Computed values

intermetallic TiBi<sub>4</sub> (C2/c), (001) facet, slab thickness = 9.0 Å / HSE06 / density of states within about 0.2 eV of the Fermi level: 0.483 states/eV per atom
Al<sub>2</sub>Ga<sub>4</sub>PAs<sub>5</sub> (R3), neutral point defect Ga<sub>P</sub>, 48-site supercell / LDA (remark: doubtful) / net spin moment of the cell: 0.000 μB
AsP, two-dimensional crystal / LDA (remark: doubtful) / ionization energy: 6.30 eV
CaPd2Sn (P63/mmc), (10-10) surface, 11.8 Å film / HSE12 / work function: 3.51 eV
La2SnO, (001) film, about 9 Å thick (on the ordered crystal's own axes), with Y for the outermost La / PBEsol / mean distance to the nearest neighbour: 2.511 Å / height between the outermost atoms: 5.845 Å / distance from a replaced site to the nearest atom of the rest of the film: 2.106 Å
CoNiAl6 (R3m), (11-20) surface, 4.1 Å film / r²SCAN / density of states within about 0.2 eV of the Fermi level: 0.500 states/eV per atom / spin polarisation near the Fermi level: -22.95 % / largest spin moment on one atom: 2.055 μB
intermetallic Ti<sub>4</sub>NiBi<sub>2</sub> (I4/mcm) / BEEF-vdW (remark: doubtful: it includes the strain energy of another functional's geometry) / energy of formation: -0.24 eV/atom
AlGa<sub>2</sub>P<sub>2</sub>Sb (Cm), (010) facet, slab thickness = 6.0 Å / PBEsol+D3(BJ) / ionization energy: 5.25 eV
intermetallic Nb<sub>2</sub>MoZn (P4/mmm) / LDA / density of states within about 0.2 eV of the Fermi level: 0.513 states/eV per atom / mean Fermi velocity: 4.158 10⁵ m/s
D019 InTi<sub>3</sub>, point defect Nb<sub>In</sub>, 1 of 6 replaced / HSE06 / substitution energy: 1.10 eV
ZrMoS2Te2 (Cm), sheet, 1 layer / HISS (remark: doubtful) / ionization energy: 6.36 eV
SnSi2Ge3 (C2221) / r²SCAN / energy of formation: 0.05 eV/atom
SnCdSe<sub>2</sub> (tin cadmium selenide) (P4/mmm), (110) facet, slab thickness = 8.7 Å / r²SCAN / theoretical band gap: 0.00 eV
intermetallic RhPt<sub>3</sub>In, thin (001)-oriented layer, ~8 Å thick ({110} of the parent tetragonal lattice), outermost In replaced by Cd / r²SCAN / work function: 5.05 eV
La<sub>3</sub>B<sub>2</sub>N<sub>4</sub>, thin (100)-oriented layer, ~7 Å thick, outermost La replaced by Y / PBEsol / mean distance to the nearest neighbour: 1.762 Å / height between the outermost atoms: 5.207 Å / distance from a replaced site to the nearest atom of the rest of the film: 2.230 Å
intermetallic URhIn (P-62m) / PBEsol / volume: 20.0 Å³/atom
ordered ZnSe<sub>0.75</sub>Te<sub>0.25</sub> (I-42m), neutral point defect Se<sub>Te</sub>, 32-site supercell / HSE06 / theoretical widest gap near the Fermi level: 2.193 eV / theoretical gap between filled and empty levels: 2.193 eV
CuSn<sub>2</sub>GaO<sub>4</sub> (copper tin gallium oxide) (C2/m), (100) facet, slab thickness = 11.3 Å / PBEsol / surface energy: 0.31 J/m2
intermetallic Ta<sub>3</sub>NbCr<sub>3</sub> (P-6m2) / HSE06 / density of states within about 0.4 eV of the Fermi level: 0.556 states/eV per atom / energy of mixing from Ta4Cr3 and Nb4Cr3 in the P6/mmm structure: -0.920 meV/atom
Sr2In3 (Fdd2), (100) surface, 11.3 Å film / r²SCAN / work function: 3.06 eV
intermetallic SrAg<sub>2</sub>Zn (R3m), (11-20) facet, slab thickness = 6.8 Å / HSE06 / theoretical band gap: 0.00 eV
HfWO4 (I41md), (110) surface, 7.2 Å film / r²SCAN / mean distance to the nearest neighbour: 1.923 Å / distance between the film's outermost nuclei: 7.074 Å / shortest distance between two atoms: 1.813 Å
ordered Hg<sub>0.2</sub>Zn<sub>0.8</sub>S<sub>0.2</sub>Te<sub>0.8</sub> (I-4) / r²SCAN / lattice constant a: 9.558 Å / lattice constant c: 6.048 Å / density: 6.038 g/cm³ / mean distance to the nearest neighbour: 2.526 Å / mean distance from Zn to its 4 nearest neighbours: 2.582 Å
ordered Mg<sub>0.5</sub>Cd<sub>0.5</sub>S (Pna2<sub>1</sub>) / PBEsol / energy of formation: -1.04 eV/atom
Y<sub>2</sub>TiNbGe<sub>2</sub> (yttrium titanium niobium germanide) (P-4m2), neutral point defect Nb<sub>Y</sub>, 24-atom cell, chemical potentials of the pure elements / PET-OMAD-S (machine-learned potential) / defect formation energy: 1.19 eV
intermetallic SrPdIn<sub>4</sub> (P2<sub>1</sub>/m), point defect Ag<sub>Pd</sub>, 1 of 4 replaced / r²SCAN / density of states within about 0.4 eV of the Fermi level: 0.353 states/eV per atom
BaAu<sub>2</sub>GaGe (barium gold gallium germanide) (P4/nmm) / r²SCAN / theoretical band gap: 0.00 eV
Ni3Fe (P4/nmm), (100) surface, 7.3 Å film / r²SCAN / mean distance to the nearest neighbour: 2.380 Å / distance between the film's outermost nuclei: 6.018 Å / shortest distance between two atoms: 2.342 Å
Hf6ZrTi2 (P6/mmm), (10-10) surface, 16.8 Å film / PBEsol / surface energy: 2.17 J/m2
Li2SiTeSe2 (Cmc21) / PET-OMat-S+D3(BJ) (machine-learned potential) / elastic Debye temperature: 216.8 K
Ni<sub>2</sub>Pd<sub>4</sub>Ge<sub>3</sub> (nickel palladium germanide) (Amm2) / r²SCAN / density: 9.948 g/cm³ / mean distance to the nearest neighbour: 2.469 Å / lattice constant a: 3.210 Å / lattice constant b: 11.79 Å / lattice constant c: 6.716 Å / mean distance from Pd to its 4 nearest neighbours: 2.513 Å
intermetallic AuCu<sub>4</sub>Zn<sub>4</sub> (I4/mmm), point defect In<sub>Zn</sub>, 1 of 12 replaced / r²SCAN+SOC / density of states within about 0.4 eV of the Fermi level: 0.264 states/eV per atom